finite-field PBEsol run on otherwise H-terminated Si(110), those unreacted Si-H bonds that were held in place (7 per cell) around the step PH3(g) → PH2* + H* (at two bonded surface atoms (bare Ge and bare Ge)), simulation cell of 1.3 nm² (remark: not checked against measurements; the product may have lower forms; each bond is taken as a local mode) finished: combined infrared band strength of their stretches following the step, for polarisation normal to the surface = 41 km/mol
DFT (PBEsol) run on β-Si3N4(0001) (NH2: 6.0 nm⁻², NH: 6.0 nm⁻²), band of the N-H stretch of weakly hydrogen-bonded NH2 bonded to Si (one mode per cell) at the reacting site before the step N-HfCl2(NH2)* + NH3 → N-HfCl(NH2)2* + HCl (earlier: HfCl4 binds at N-H and loses Cl as HCl, then NH3 replaces the grafted group's Cl with NH2, releasing HCl), simulation cell of 1.5 nm² finished: average bond length for the stretching mode = 1.038 Å
r2SCAN meta-GGA run on diffusion of the pair of substitutional Sb and a vacancy on Si sites along the (011) twin boundary in MnP-type NiSi (remark: not checked against measurements) finished: migration energy barrier in the [100] direction = 1.56 eV, migration energy barrier in the [01-1] direction = 1.56 eV, excess migration barrier over bulk for the easiest direction = 0.08 eV, migration barrier in the easiest direction minus the bulk's, plus the segregation energy = -0.19 eV
ωB97M-V/SMD//B3LYP-D4 run on GeH(GeH3)(OH)-GeH3 germanium cluster model with its Ge-Ge bond oxidized by peroxyacetic acid and HF in aqueous solution, stepwise oxidation by 1 molar preassociated etchant with 3 added explicit waters (remark: this method missed its lab check; probably too high, as this functional overestimates saddles with a long O-O bond) finished: ΔG_TS2 relative to the separated reactants, 2 Ge-O bond formations with Ge-Ge and O-O scission, 25 °C = 110.2 kJ mol⁻¹
RPBE on r2SCAN+rVV10 geometries run on (001)-oriented polar orthorhombic ZrO2 (space group Pca2_1) between short-circuited (110)-oriented tungsten electrodes, 8 cation planes thick, electrodes of bcc tungsten strained to match the film, sharp single-domain model, polarization counted from cubic fluorite, 1/2 O removed and 1/2 N added for every outermost cation at the top interface, polarized toward the top interface (remark: the same calculation in HSE06 missed its lab check) finished: n-type Schottky barrier with polarisation pointing away from the interface = 1.34 eV, electron injection barrier at the electrode to which the polarization points = 1.18 eV, hole barrier height for polarization directed away from the interface = 2.62 eV, Schottky barrier for holes Φ_Bp (P toward the contact) = 2.78 eV
DFT-LDA run on boron phosphide layer on WSSe (Se bottom, W middle, S top) in AbA Ba stacking, stacking listed bottom to top, anions in uppercase, layers strained to a common in-plane lattice constant (remark: not checked against measurements) finished: d_int (distance between the layers' facing atomic planes) = 3.377 Å, change in electrostatic potential from the bottom vacuum to the top vacuum = -619.2 mV, rigid-layer shear mode frequency = 12.9 cm-1, wavenumber of the rigid-layer breathing mode = 49.8 cm-1
HSE06 hybrid DFT run on ferroelectric orthorhombic hafnia, C_O-F_O, charge +2, spin 1/2, on the O site with 3 Hf at a mean 2.10 Å and the O site with 3 Hf at a mean 2.10 Å, about C1 symmetry, nucleus: Hf with 6 O at 2.04 to 2.26 Å and 1 C at 2.47 Å, 2.47 Å from the atom with the most spin (remark: the electron may be partly the host's own; the isotropic part lacks core polarization) finished: isotropic hyperfine coupling constant of ¹⁷⁷Hf = 103 MHz, ¹⁷⁷Hf anisotropic hyperfine parameter b (A∥ = a + 2b) = 8.87 MHz
DD-r2SCAN run on anatase titanium dioxide, point defect Co_Ti, spin state with total moment 3 μB for defect charge 0 and 4 μB for defect charge -1, metastable form of the defect at charge 0 (remark: the same atoms are lower as another defect) finished: configuration-coordinate difference ΔQ between the q = 0 and q = -1 equilibrium geometries = 2.72 amu^½ Å, largest atomic displacement between the 0 and -1 charge states = 0.27 Å
HSE06 ΔSCF on r2SCAN+rVV10 geometries run on AlN(0001) surface with three F atoms per four surface Al atoms, Si atom (in ClH2Si; bonded to 2 H and Cl, and to F of the surface) of reacted SiH2Cl2 (split into ClH2Si (on Al and F) and Cl (on Al)), coverage = 1.00/nm2 (remark: not checked against measurements; the slab has an unscreened polarization field; other products may be lower) finished: Si 2p3/2 binding energy shift with respect to Si bound to 2 H and 2 Cl atoms in gaseous SiH2Cl2 = 1.03 eV
optB88-vdW//rev-vdW-DF2 run on the reaction CH3OH* → CH3* + OH* on Ru(10-15) precovered with 0.6 cymene per nm², 1.69 nm² cell, cymene: p-cymene (remark: the same calculation in rev-vdW-DF2 missed its lab check on clean surfaces' barriers; the search may have missed a lower arrangement of the layer; the clean surface was searched harder than the layer; the clean surface's cell may differ in width) finished: change in apparent activation energy relative to the clean surface, both measured from the gas phase = 0.35 eV
HSE06 hybrid DFT run on tetragonal STO (space group I4/mcm), point defect Ag_Ti, charge -2, spin 1/2, about Ci symmetry, nucleus: O with 1 Ti at 1.76 Å, 1 Ag at 2.24 Å and 3 Sr at 2.50 to 3.01 Å, 2.24 Å from the atom with the most spin, mean of 2 alike (remark: some of the distortion may be the host's own) finished: principal component of A(¹⁷O) with the smallest absolute value = -1.08 MHz, ¹⁷O principal hyperfine coupling constant (middle by magnitude) = -1.20 MHz, largest-magnitude principal value of the ¹⁷O hyperfine tensor = -7.84 MHz, core contribution to the ¹⁷O Fermi contact term = 1.50 MHz
DFT (PBEsol) run on Hf0.5Zr0.5O2:Ho (18.8 cat%) in the monoclinic P21/c phase with compensating V_O on 4.69% of sites, cell and ions relaxed to zero stress, single Hf13Zr13Ho6O61 SQS cell (remark: not checked against measurements; the polar phase is strongly distorted; a more distorted form of the stress-free polar phase is lower) finished: energy referenced to the polar Pca21 structure = -21.8 meV per formula unit
ωB97M-V/C-PCM//B3LYP-D4 run on aqueous-phase oxidation by the ClO⁻ anion of the Si–H bond in SiGe modeled as a Si(GeH3)3–H cluster, 3 extra explicit H2O, [etchant] = 1 M, multistep oxidation pathway (remark: this method missed its lab check; only the oxidant's O transfer was searched, and its Cl transfer may be much faster) finished: Gibbs free energy barrier at 25 °C (largest rise from the reactants or any preceding minimum) = 92.3 kJ mol⁻¹, log10 of the Eyring rate constant per bond (s⁻¹) at 25 °C and 1 M etchant = -3.4
r2SCAN meta-GGA run on amorphous multicomponent oxide with In, Ga and Zn cations in a mole ratio of 3:2:1, Ga atom (bonded to 4 O; 3.58 Å from the defect) at interstitial H (charge +1; as a hydroxyl; nearest metals Zn at 2.4 Å, In at 2.6 Å, Zn at 2.8 Å, Ga at 3.2 Å and Ga at 3.4 Å) (remark: not checked against measurements; a learned potential made the glass; without the cell's charged background, about 0.2 eV higher per unit of positive charge; with the core hole its sign may differ) finished: initial-state Ga 1s core-level binding energy shift relative to the Ga average in the defect-free film = 0.20 eV, initial-state contribution to the Ga 1s binding energy shift, referenced to the same atom with no defect present = 0.29 eV
DFT-LDA run on polar orthorhombic (Pca21) HfO2 with Sc on 3.12% of the cation sites and P on 3.12% of the cation sites, stress-free, one quasi-random Hf30ScPO64 cell (remark: not checked against measurements) finished: orientationally averaged ε_∞ = 5.09
r2SCAN+rVV10 run on polar orthorhombic (Pca21) Hf0.5Zr0.5O2, (101) film, -3% biaxial strain, Hf16Zr16O64 SQS cell, homogeneous polarization switching via the tetragonal phase (remark: not checked against measurements) finished: energy barrier for polarization reversal = 47.8 meV per formula unit, switched charge density along c divided by two (P_s) = 60.2 μC/cm2, out-of-plane spontaneous polarization = 44.6 μC/cm2